DFT results

Er5Si3 in P63/mcm | r2SCAN | shear modulus 61.4 GPa | Young's modulus 147 GPa | Poisson ratio 0.20 | density 8.12 g/cm³ | hydrostatic bulk modulus 79.5 GPa | universal anisotropy index 0.10; vs experiment: density 8.267 g/cm³ (X-ray)